Simulation summary

r²SCAN+U predicts that tetragonal FeLaO₃ in P4mm has a Vzz(La) of 1.51 ×10²¹ V/m², an EFG asymmetry (La) of 0.00, a La quadrupolar coupling magnitude of 7.53 MHz, a highest ν_NQR(La) of 1.61 MHz, a Vzz(Fe) of 0.26 ×10²¹ V/m² and an EFG asymmetry (Fe) of 0.00.

GW (G0W0 from r²SCAN) gives monoclinic TaBiF₈ in P2₁/m a theoretical direct band gap of 8.34 eV, a quasiparticle renormalization factor Z at the VBM of 0.80, a quasiparticle weight at the conduction band minimum of 0.83, a theoretical electronic band gap Eg with SOC included of 7.88 eV and a theoretical direct gap Eg,dir with spin-orbit coupling included of 7.94 eV.

GW (G0W0 from r²SCAN) predicts that tetragonal NiRb₂O₂ in I4/mmm has a theoretical Eg of 4.16 eV.

r²SCAN gives monoclinic Ir₂Ca₂Ge₂C in C2/m (remark: metallic, and in good metals electrons carry most of the heat) a Pugh's ratio B/G of 1.81, a longitudinal wave speed cL of 4.35 km/s, a transverse sound velocity of 2.45 km/s, a mean sound velocity vm of 2.73 km/s, a Debye temperature (ΘD) of 309 K and a κ_min of 0.74 W/(m·K).

r²SCAN gives orthorhombic GaPd₂Dy in Pnma a bulk elastic modulus of 120 GPa.

r²SCAN predicts that cubic GaPdSi in F-43m has a Si 3p PDOS per atom integrated over occupied states of 2.6 and an occupied Si 3p band centre relative to EF of -3.71 eV.

HSE06 gives Li2PaO3 in Cmmm a theoretical Eg of 1.58 eV.

r²SCAN gives orthorhombic Ga₅Ni₂Mg in Immm a hyperbolic spectral bandwidth Δ(ħω) of 0.00 eV and a mean imaginary dielectric constant ε₂ due to interband transitions at wavelengths of 800 to 2500 nm of 44.

r²SCAN predicts that tetragonal ordered SrIn₂.₅Ga₁.₅ in P-4m2 has an absorption cross section per particle volume (C_abs/V) for a small sphere immersed in water, 400 to 700 nm of 10 μm²/μm³ and an absorption cross section per particle volume (C_abs/V) for a small sphere immersed in water, 700 to 1350 nm of 4.4 μm²/μm³.

r²SCAN gives orthorhombic Ga₄AuPtSc₂ in Amm2 a Ga 4s PDOS per atom integrated over occupied states of 1.1, an occupied Ga 4s band centre relative to EF of -7.28 eV, a Ga 4p PDOS per atom integrated over occupied states of 2.4 and an occupied Ga 4p band centre relative to EF of -3.72 eV.

r²SCAN with spin–orbit coupling gives monoclinic CsAc₂IO₈ in P2/m a magnitude of the valence-band spin splitting of 0.00 meV, a spin-splitting coefficient αVB of 0.00 eV Å, a conduction-electron spin splitting of 0.00 meV and a k-linear conduction-band spin-splitting coefficient of 0.00 eV Å.

r²SCAN predicts that tetragonal HfMg₃Sc₁₂ in P4/mmm has an average Bader volume of Sc of 22.0 Å3, an average Bader volume of Mg of 26.1 Å3 and an average Bader volume of Hf of 47.6 Å3.

r²SCAN+rVV10 predicts that orthorhombic ZnLa₄Te₃ in Cmmm has a dip position in the reflection spectrum of 510 nm and a minimum reflectance of the dip of 16 %.

r²SCAN gives cubic CrMo in Pm-3m an average Mo Bader charge of -0.19 e and an average Cr Bader charge of 0.19 e.

r²SCAN predicts that orthorhombic Al₂Au₁₀Ba in Fmmm has a ΔHf of -0.37 eV atom⁻¹.

r²SCAN+rVV10 predicts that monoclinic C₃H₁₃CaO₁₁P in P2₁ has a theoretical aV (lowest direct gap) of 1.01 eV and a bulk modulus under hydrostatic loading of 32.6 GPa.

r²SCAN predicts that cubic PtVNb₆ in Pm-3 has an average Nb Bader charge of 0.35 e, an average V Bader charge of 0.07 e and an average Pt Bader charge of -2.17 e.

r²SCAN gives monoclinic Zn₂Pd₂MgSc₂ in C2/m a theoretical Eg of 0.00 eV.

r²SCAN gives ZrTi3Nb in C2/m an average Bader volume of Zr of 21.1 Å3, an average Bader volume of Ti of 15.7 Å3 and an average Bader volume of Nb of 25.4 Å3.

r²SCAN+rVV10 gives TlAg3VSe4 in P-43m a magnitude of the V spin magnetic moment with spin-orbit coupling of 1.11 μB.

r²SCAN+rVV10 gives rhombohedral Np₃LiCs₃S₈ in R-3m a m*_DOS (electrons) of 13 m0, a Nc at room temperature of 1.2e+21 cm^-3, a splitting between the lowest CB and the next like-spin CB of 0.00 eV, an effective hole mass of 8.9 m0, an effective hole mass for density of states calculations of 6.0 m0 and a hole effective density of states (Nv) at room temperature of 3.7e+20 cm^-3.

r²SCAN gives orthorhombic Rb₂C₂ in Pnma a bulk elastic modulus of 20 GPa.

r²SCAN+rVV10 gives monoclinic C₇H₅N in Pc a ΔHf of 0.20 eV atom⁻¹.

r²SCAN predicts that orthorhombic Sn₃Ca₂Sr₅N₂ in Cmmm has an average Bader volume of Sr of 20.7 Å3, an average Bader volume of Ca of 15.9 Å3, an average Bader volume of Sn of 51.1 Å3 and an average Bader volume of N of 21.3 Å3.